Y2Rh3PdPb2 intermetallic (P-4m2, tetragonal); DFT-r2SCAN; volume: 19.1 Å3/atom
sodium platinum selenide (Na2PtSe2) (Cmc21, orthorhombic); DFT-HSE06; volume: 22.8 Å3/atom
Li2Mg(CN2)2 (P-3m1, trigonal); DFT-HSE06; volume: 10.6 Å3/atom
barium silver antimonide (BaAg3Sb2) (P6/mmm, hexagonal); DFT-r2SCAN; volume: 26.2 Å3/atom
LiMoN2 (R3m); vdW-DF3-opt2; volume: 9.6 Å3/atom
Cs2NiSb2 (Cmcm); r²SCAN+rVV10; volume: 36.5 Å3/atom
CsGa2SnGe3Te2 (Amm2, orthorhombic); DFT-r2SCAN; volume: 30.4 Å3/atom
CsGeIBr2 (Amm2, orthorhombic); r²SCAN+rVV10; volume: 37.3 Å3/atom